Calculated properties

compound & symmetry & case & method & remark & static dielectric constant κ & measured \\
\hline
HfSe$_2$ (hafnium selenide) & P2$_1$/c, no. 14 & -2% biaxial strain in the (100) plane & DFT (r2SCAN) & doubtful & 22 & unstrained HfSe2 (CdI2 type, P-3m1): static permittivity = 38.2 (in the basal plane, 298 K, from oscillator fit to reflectance, infrared reflectance) \\